First-principles data

| compound | system | functional | Wiberg bond order from Ca to the ligand's phosphoryl O | lowest Wiberg index between calcium and an aqua ligand | max Wiberg BO for Ca–aqua bonds |
|---|---|---|---|---|---|
| [Ca(C2H5O7P2)(H2O)6]- (solvent: water) | distorted capped trigonal prismatic, singlet, ligand bound by 1 phosphoryl O, protonated at alcohol O and phosphoryl O; ligand, in any protonation state: 1-hydroxyethane-1,1-diphosphonate | ωB97M-V/SMD//B3LYP-D4 with no outer waters | 0.09 | 0.05 | 0.06 |